DFT results

crystal	space group	case	functional	calculated min. direct gap [eV]
ScTaO$_{4}$	Cmmm, orthorhombic	biaxially strained by +1.6% in the (001) plane	DFT (r2SCAN)	2.752